| Formula | Symmetry | Case | experimental value | Functional | Remark | Result |
|---|---|---|---|---|---|---|
| CsSiS3 | P-1 | uniaxially strained by -1.5% along [100] | - | r2SCAN meta-GGA | without LO-TO splitting | highest optical phonon frequency at Γ 561 cm-1 |
| HfZrNb2Ge2 | I4mm | - | - | DFT-LDA | - | volume 18 Å³/atom |
| LaIr2Zn2B | P4/mmm | - | - | DFT (PBEsol) | - | elastic constant C33 256.9 GPa; elastic constant C44 72.90 GPa; Drude plasma energy ħω_p averaged over directions 2.753 eV; ωp (basal plane) 2.611 eV; unscreened plasma frequency along c 3.016 eV; ρ0λ averaged over transport directions 33.16 10⁻¹⁶ Ω m² |
| Bi3SbP4S4 | P1 | - | - | r²SCAN+D3(BJ) | - | ρ 5.220 g cm⁻³; average nearest-neighbor distance ⟨dNN⟩ 2.287 Å; length of lattice vector a 6.035 Å; b 7.318 Å; cell parameter along the c axis 8.191 Å; mean interatomic distance between antimony and its 2 nearest neighbouring atoms 2.523 Å |
| Sn3SiO8 | C2/m | - | - | HSE03+SOC | - | calculated band-gap energy 3.0 eV |
| TaNbRu | I4mm | - | - | PET-MAD-S 1.6 (machine-learned potential) | - | E_form -0.3 eV/atom |
| W4Si7Ge | Imm2 | - | - | DFT (PBEsol) | - | polycrystalline longitudinal sound velocity 6.882 km s⁻¹; polycrystalline transverse sound velocity 4.351 km s⁻¹; elastic-constant Debye temperature TD 597.7 K |
| BaCu2AlS4 | I-42m | - | - | r2SCAN meta-GGA | - | volume 21 Å³/atom |
| K3WS4 | I-43m | - | - | MS-B86bl | - | volume 31 Å³/atom |
| Al8P5Sb3 | Pm | in the Ga8P5Sb3 lattice | - | HSE06 hybrid DFT | - | calculated direct band gap 1.046 eV |
| RbHI2 | I4/mcm | - | - | DFT (PBEsol) | - | volume 37 Å³/atom |
| fergusonite YNbO4 | C2/c | - | - | MACE-MPA-0 (machine-learned potential) | - | E_form -3.3 eV/atom |
| MnAl5 | P-62m | (0001) in-plane biaxial strain of +1.5% | - | DFT-LDA | doubtful | strain energy 5.375 meV/atom |
| D03 Fe3Ga | - | strained +4.5% in shear between [001] and [110] | unstrained Fe3Ga (Fm-3m): ordered moment = 1.5 μB (for Fe, 298 K, site A) | r2SCAN meta-GGA | - | density of states N(E) averaged over approximately EF ± 0.2 eV 0.771 states/eV per atom; average vF 3.309 10⁵ m/s; spin polarisation near the Fermi level -57.05 %; max. atomic spin moment ms 2.702 Bohr magnetons; strain energy 3.803 meV/atom; shear component of the stress tensor 3.325 GPa |
| CsRbCaBr4 | I4mm | in the CsRbCaCl4 lattice | - | DFT (PBEsol) | without LO-TO splitting | highest optical phonon frequency at Γ 310 cm-1 |
| TlSbF6 | R-3 | - | - | DFT (PBEsol) | - | elastic constant C33 28.38 GPa; elastic constant C44 5.07 GPa; Voigt-Reuss-Hill Poisson ratio ν_VRH 0.295; polycrystalline longitudinal sound velocity 2.062 km s⁻¹; polycrystalline transverse sound velocity 1.112 km s⁻¹; elastic-constant Debye temperature TD 144.8 K |
| CuGaGe2O6 | R3 | - | - | HSE06 hybrid DFT | doubtful | calculated band-gap energy 1.2 eV |
| Ba2LaTaO6 | C2/m | (001) biaxial strain, ε∥ = -3%, ε⊥ = 0 | - | evGW0@r²SCAN | - | calculated band-gap energy 5.4 eV |
| Hg2Zn3S5 | R3m | - | - | DFT-LDA | doubtful: it includes the strain energy of another functional's geometry | E_form -0.6 eV/atom |
| Ca2MgIn3Zn4 | C222 | - | - | r2SCAN meta-GGA | - | mean interatomic distance between indium and its 8 nearest neighbouring atoms 2.937 Å |
| B11 TiAu | P4/nmm | +1.12% shear strain between [110] and [001] | - | HSE06 hybrid DFT | - | frequency of the lowest Γ-point optical mode (negative values denote imaginary frequencies) 105.8 cm-1 |
| Ca5SSe4 | Immm | - | - | OFR2 | - | volume 25 Å³/atom |
| ZrTaAl | Imma | - | - | HSE06 hybrid DFT | - | frequency of the lowest Γ-point optical mode (negative values denote imaginary frequencies) 72.41 cm-1 |
| GaAl2P3 | Imm2 | +2% uniaxial strain along [100] | - | DFT (PBEsol) | - | volume 21 Å³/atom |